DFT (r2SCAN) gives Ba2Sn3PbO6 [P1, #1] a harmonic average of the effective mass of holes over crystal directions of 0.861 m0, a highest zone-center phonon frequency of the computed cell of 615.3 cm⁻¹ and an energy relative to the composition-weighted average of BaSn2O3 and BaPb2O3 in their C2/c forms of -4.461 meV atom⁻¹.